Simulation summary

Q: What does r²SCAN give for NbSiP (P4/nmm)?
A: The volume is 15.2 Å³ per atom.